Calculated properties

## theta-Al₂O₃, nearest-neighbor F_O–F_O pair, charge -1, spin 1/2, on the O site with 3 Al at a mean 1.83 Å and the O site with 3 Al at a mean 1.79 Å, about C1 symmetry, nucleus: F with 2 Al at 1.81 to 1.82 Å, part of the defect, 3.0 Å from the atom with the most spin
HSE06 hybrid DFT results
remark: in a test radical the isotropic part was over 25% off the all-electron value
principal ¹⁹F hyperfine value (smallest in size): 27.0 MHz
principal ¹⁹F hyperfine value (middle in size): 27.2 MHz
principal ¹⁹F hyperfine value (largest in size): 45.2 MHz
core-polarization part of the isotropic ¹⁹F hyperfine coupling: -2.28 MHz